Task: estimate the DFT-r2SCAN result for a vanadium-for-Hf substitution in monoclinic HfO2 (charge +1).
Answer: minimum principal value of the onsite force-constant tensor Φii of the vanadium atom 19.5 eV/Å², intermediate principal on-site spring constant k_mid of vanadium 24.2 eV/Å² and V self-force constant along the stiffest principal axis 29.8 eV/Å²